DFT results

r2SCAN+rVV10 predicts that orthorhombic BaBiSb [Cmcm] has a cell volume per atom of 36 Å3/atom. r2SCAN+rVV10 gives BaCa2P2 [P-3m1] an elastic shear modulus of 24.9 GPa, a modulus of elasticity in tension of 62.6 GPa, a Poisson coefficient of 0.26, a mass density of 3.04 g/cc, an incompressibility K of 43.0 GPa and a universal anisotropic index of 0.43. r2SCAN+U gives MgIn2CrF6 [I4/mmm] a mh* (ab plane) of 6.8 m_0. r2SCAN+rVV10 predicts that triclinic C22H24N2NiO8 [P-1] has an elastic constant C44 of 9.5 GPa, an elastic constant C55 of 36.4 GPa, an elastic constant C66 of 13.2 GPa, an elastic constant C14 of -10.6 GPa, an elastic constant C15 of 25.0 GPa and an elastic constant C16 of -8.3 GPa. r2SCAN predicts that monoclinic Ba2Pd6ZnGe [C2/m] has an Im ε_inter at ħω = 3 eV of 11 and an Im ε_inter at ħω = 5 eV of 4.4. r2SCAN predicts that ZrPdAl [P63/mmc] has a 450 nm reflectance of 55 %, a 550 nm reflectance of 54 %, a 633 nm reflectance of 58 % and a 650 nm reflectance of 59 %. r2SCAN+rVV10 shifted to the HSE06 gap predicts that KLiBaCl4 [P21/m] has a refractive index n along [010] at λ = 589 nm of 1.69, a refractive index at 589 nm nearly normal to the bc plane of 1.69 and a principal refractive index at 589 nm (axis inclined 4° to c) of 1.71. r2SCAN shifted to the HSE06 gap+SOC gives CaPb(CO3)2 [R-3] a direct absorption edge (α = 1 μm⁻¹) of 5.19 eV, a calculated blueshift of the absorption onset from the bandgap of 0.15 eV, a direct absorption edge (α = 10 μm⁻¹) of 5.19 eV, an α_direct at λ = 589 nm of 0.00 per μm and a maximum theoretical PV efficiency for a 0.5-micrometer-thick absorber (direct absorption only) of 0.0 %. r2SCAN gives Gd2Mo4O15 [P-1] a B0 of 63 GPa. r2SCAN predicts that rhombohedral LaHf2Ni9 [R-3m] has a calculated electronic band gap of 0.0 eV. r2SCAN predicts that monoclinic SrInAl [C2/m] has an elastic constant C46 of 2.7 GPa. r2SCAN predicts that orthorhombic SrLaON [Pbcm] has an electron effective mass for density of states calculations of 1.1 m_0, an effective density of states for electrons at T = 300 K of 2.8e+19 per cm³, a CB1–CB2 separation of 0.01 eV, an effective mass (holes) of 1.0 m_0, a hole DOS mass mdh of 2.9 m_0 and an effective DOS Nv (T = 300 K) of 1.2e+20 per cm³.